{"formula": "an O vacancy near the interface of Al2O3 on 4H-SiC(0001)", "case": "1.8 Å into the amorphous Al2O3 from interface 2, the C face, (000-1), of 4H-SiC against Al2O3, at a site bonded to 3 Al", "xc": "r2SCAN", "remark": "one site in one model; one charge is only metastable; the glass itself may hold the carrier; not converged with the cell's size; the same calculation in HSE06 missed its lab check", "transition level above valence band of 4H-SiC (-1/-2) [eV]": 2.53}
{"formula": "gas-phase reaction AlH2F → AlF + H2", "xc": "transition-state theory on CCSD(T)//ωB97M-V with Lindemann falloff", "remark": "the same calculation in ωB97M-V missed its lab check on main-group rates", "log10 of the rate constant in s⁻¹ (300 °C, in 100 Pa of N2)": -19.0}
{"formula": "SiH3SiH2 adsorbed on the Ni (111) facet", "xc": "rev-vdW-DF2", "remark": "some starts fell apart, so it may be short-lived", "shortest bond from adsorbate Si to surface Ni [Å]": 2.19, "shortest bond from adsorbate H to surface Ni [Å]": 1.58, "longest Si-H bond length within the adsorbate [Å]": 1.73, "Si-Si bond length within the adsorbate [Å]": 2.34}
{"formula": "gas-phase reaction Si(NMe2)3(StBu) → Si(NMe2)3 + StBu", "xc": "a collision-limit estimate on ωB97M(2)//PBE0-D3(BJ)", "remark": "not checked against measurements", "log10 of an upper bound on the high-pressure rate constant in s⁻¹ (200 °C)": -21.0, "log10 of an upper bound on the high-pressure rate constant in s⁻¹ (300 °C)": -13.7, "log10 of an upper bound on the high-pressure rate constant in s⁻¹ (400 °C)": -8.5}
{"formula": "amorphous multicomponent oxide with In, Ga and Zn cations in a mole ratio of 2:1:3", "case": "In atom (bonded to 5 O and 1 H; to 6 O without the defect; 2.04 Å from the defect) at an O vacancy holding two H (charge 0; as two H on metals; the missing O was bonded to 1 In, 1 Ga and 2 Zn; nearest metals Ga at 1.9 Å, Zn at 2.1 Å, Zn at 2.1 Å, In at 2.4 Å and Zn at 3.3 Å)", "xc": "LAK on r²SCAN geometries", "remark": "such values missed their lab check, which had only other elements; a learned potential made the glass", "quadrupole coupling C_Q of ¹¹⁵In [MHz]": 193}
{"formula": "amorphous Si2N2O with 1.7 NH2, 3.4 OH and 3.4 NH per nm²", "case": "reaction O-H* + BCl3 → O-BCl2* + HCl, 1.18 nm² cell, gas at 10 Pa", "xc": "transition-state theory on ωB97M-V//r²SCAN+rVV10", "remark": "r2SCAN+rVV10 missed its lab check on sticking probabilities; a lower path may exist; a proton moves first, over the path's highest saddle; its edge-sharing tetrahedra may be unusually reactive; one patch of a glass that a learned potential made; the adsorbed by-product has given its proton to another atom; the slab has a lower form", "log10 of the reverse rate constant in s⁻¹ (250 °C)": 9.9}
{"formula": "amorphous-phase In2O3", "case": "O atom (bonded to 4 In; 3.47 Å from the defect) at an O vacancy holding two H (charge +2; as one H on metal and a hydroxyl; the missing O was bonded to 4 In; nearest metals In at 2.0 Å, In at 2.3 Å, In at 2.4 Å, In at 3.0 Å and In at 3.7 Å)", "xc": "HSE06 on r²SCAN geometries", "remark": "such values missed their lab check; a learned potential made the glass; the sign means little, as η is near 1", "quadrupole coupling C_Q of ¹⁷O [MHz]": -2.36}
{"formula": "the gas-phase dissociative electron attachment e⁻ + IrCp(CO)(PMe3) → Ir(CO)(PMe3) + Cp⁻", "xc": "ωB97M-V//ωB97X-D3(BJ)", "remark": "not checked against measurements", "thermochemical threshold energy at 0 K [eV]": 2.17}
{"formula": "θ-copper dialuminide", "sg": "I4/mcm, no. 140", "case": "Al on the Cu site (AlCu)", "xc": "PBEsol", "remark": "not checked against measurements", "change in formation energy at a hydrostatic volume change of -1.5% [meV]": 81, "change in formation energy at a hydrostatic volume change of +1.5% [meV]": -79, "change in formation energy at -2% biaxial strain in the (001) plane [meV]": 171, "change in formation energy at +2% biaxial strain in the (001) plane [meV]": -111, "change in formation energy at -1% strain under uniaxial stress along [100] [meV]": 22, "change in formation energy at +1% strain under uniaxial stress along [100] [meV]": -16}
{"formula": "orthorhombic Hf0.5Zr0.5O2(100) film on an amorphous SiO2 substrate", "case": "O atom (bonded to 1 Zr at 2.08 Å and 2 Hf at 2.10 to 2.23 Å; 1.9 Å into the orthorhombic Hf0.5Zr0.5O2 from the interface) in a stack", "xc": "HSE06", "remark": "one small model of the interface; the alloy is an ordered stand-in", "intrinsic-atomic-orbital (IAO) charge of O (ground state) [e]": -0.79}
{"formula": "MgO", "sg": "Fm-3m", "case": "N on O's site, charge +1, spin 1, about D3d symmetry, nucleus: O with 6 Mg at 2.08 to 2.11 Å, 2.98 Å from the atom with the most spin, mean of 6 alike", "xc": "DD-PBE0 on HSE06 geometries", "isotropic ¹⁷O hyperfine coupling a [MHz]": 0.01, "axial ¹⁷O hyperfine coupling b (A∥ = a + 2b) [MHz]": -1.19, "quadrupole coupling eQVzz/h of ¹⁷O [MHz]": 0.22, "net spin on the atom (in its Voronoi cell) [electrons]": 0.009}
{"formula": "amorphous-phase InGaZnO4", "case": "Zn atom (with a share of the trapped electrons; neighbours O at 1.94, 2.02 and 2.11 Å; nearest metal Ga at 2.58 Å; 1.56 Å from the defect) at an O vacancy holding one H (charge -1; as H on metal; the missing O was bonded to 1 In and 2 Ga; nearest metals Ga at 1.5 Å, Zn at 1.6 Å, Zn at 2.3 Å, Ga at 2.5 Å and Ga at 3.0 Å)", "xc": "LAK on r²SCAN geometries", "remark": "such values missed their lab check; a learned potential made the glass; metals trap two of the electrons, and in HSE06 such forms are almost never as stable as charge +1", "quadrupole coupling C_Q of ⁶⁷Zn [MHz]": -15.9, "field-gradient asymmetry η": 0.82}
{"formula": "wurtzite AlN with 16.7% Ga and 16.7% Lu on the cation sublattice", "case": "0 GPa, Al32Ga8Lu8N48 quasirandom supercell, single configuration", "xc": "LDA", "static permittivity perpendicular to c (at fixed strain)": 9.23, "static permittivity along c (at fixed strain)": 11.12}
{"formula": "Ge(100)-(2×1) with coadsorbed OH and H (one pair per dimer, all OH along one edge of the dimer row)", "case": "band of the Ge-H stretch of GeH bonded to three Ge (3 modes per cell) at the reacting site after the step O-H* + HfCl4 → O-HfCl3* + HCl, simulation cell of 1.3 nm²", "xc": "PBEsol", "remark": "the product may have lower forms", "harmonic wavenumber (intensity-weighted mean) [cm-1]": 2034}
{"formula": "intermediate of the gas-phase ligand exchange Rh(C2H4)2(acac) + Al(CH3)3 → Rh(C2H4)2(CH3) + Al(acac)(CH3)2", "case": "singlet, with both the old and the new bonds; acac: acetylacetonate", "xc": "ωB97X-D3(BJ)", "Al-O distance (bond that the reaction forms) [Å]": 1.84, "Al-O Mayer bond order (bond that the reaction forms)": 0.68}
{"formula": "a-SiO2 (4.1 OH/nm²)", "case": "reaction O-H* + Hf(NMe2)4 → O-Hf(NMe2)3* + HNMe2 (Hf(NMe2)4 = tetrakis(dimethylamido)hafnium) at a full inhibitor layer of trimethoxy(propyl)silane (bound by Si(nPr)(OMe)3 + H* → SiC5H13O2* + CH4O; 2.8 per nm²), less one molecule per cell,, 1.45 nm² slab cell, gas phase at 10 Pa", "xc": "transition-state theory on ωB97M-V//r²SCAN+rVV10", "remark": "not checked against measurements; one patch of a glass that a learned potential made; the slab has a lower form; with estimated vibrations", "log10 of the net rate per site in s⁻¹, ignoring competing reactions (150 °C)": 4.1, "log10 of the net rate per site in s⁻¹, ignoring competing reactions (250 °C)": 3.3, "log10 of the net rate per site in s⁻¹, ignoring competing reactions (350 °C)": 2.2}